DFT results

NiPtCoSi₃ in R3m, no. 160; LDA; density of electronic states g(E) within roughly 0.2 eV on either side of the Fermi level 0.514 states/eV per atom
AlMgB₄ in P6/mmm, no. 191; LDA; density of electronic states g(E) within roughly 0.2 eV on either side of the Fermi level 0.114 states/eV per atom